Simulation summary

hexagonal Al3 Sb3 Ti4 Zr6 in No. 189
functional: r2SCAN meta-GGA
number of 5s electrons per antimony atom in filled states: 1.4
occupied Sb 5s band center relative to the Fermi level: -10.56 eV
number of 5p electrons per antimony atom in filled states: 3.6
occupied Sb 5p band center relative to the Fermi level: -3.89 eV

trigonal As2 Bi2 Hf1 Zr3 in No. 156
functional: r2SCAN meta-GGA
average volume per atom: 22.9 Å3/atom

orthorhombic Au2 Ga5 Sr1 in No. 71
functional: r2SCAN meta-GGA
N_4d(EF) of Sr in states/(eV·Sr atom): 0.23
N_5d(EF) of Au in states/(eV·Au atom): 0.10
N_4s(EF) of Ga in states/(eV·Ga atom): 0.099
N_4p(EF) of Ga in states/(eV·Ga atom): 0.27

monoclinic Ca2 O6 Ta1 W1 in No. 14
functional: HSE06 hybrid DFT
computed min. direct gap: 2.00 eV